DFT results

Compound	Symmetry	Case	Functional	Four-phonon scattering fraction for heat-carrying modes at room temperature from the Boltzmann transport equation with r2SCAN [%]	Phonon mean-free-path at a normalised accumulated thermal conductivity of 0.5 at room temperature (Peierls–Boltzmann equation, r²SCAN) [nm]
αII-vanadyl phosphate	-	temperature: 300	r2SCAN+rVV10	14	13.0
NiAsP7	#12	temperature: 300	r2SCAN+rVV10	6	139.5
LiTaS2	#160	temperature: 300	r²SCAN	7	40.2
Cs2PtI6	Fm-3m	temperature: 300	r2SCAN+rVV10	17	9.2